First-principles data

Crystal & Case & Functional & Remark & Result \\
\hline
bare W(110) slab & reaction HfCl4 → HfCl3* + Cl* at a full inhibitor layer of isopropanol (bound by iPrOH → C3H7O* + ½ H2; 4.0 per nm²), 1.48 nm² supercell & r2SCAN+rVV10 & the inhibitors move aside, over an unknown barrier & Hf–Cl distance between the reacting atoms in the transition state 3.16 Å; Cl–W distance between the reacting atoms in the transition state 2.62 Å \\
bare Ru(0001) & reaction HfCl4 → HfCl3* + Cl* at a full inhibitor layer of (dimethylamino)trimethylsilane (bound by SiMe3(NMe2) → SiC5H14N* + ½ H2; 1.9 per nm²), less one molecule per cell,, 1.57 nm² cell & r2SCAN+rVV10 & - & Hf–Cl distance between the reacting atoms in the transition state 3.27 Å; Hf–Ru distance between the reacting atoms in the transition state 2.48 Å; Cl–Ru distance between the reacting atoms in the transition state 2.51 Å \\